{"formula": "WRu7", "sg": "P-6m2", "case": "neutral vacant W site, W-rich conditions", "xc": "DFT-r2SCAN", "remark": "ends as Ru on W's site beside a vacancy of Ru", "variation of the total magnetic moment [μB]": 0.0}
{"formula": "Heusler Pd2HfAl", "sg": "Fm-3m", "case": "neutral Al vacancy, Al-rich", "xc": "DFT-r2SCAN", "remark": "ends as Pd on Al's site beside a vacancy of Pd", "variation of the total magnetic moment [μB]": 0.0}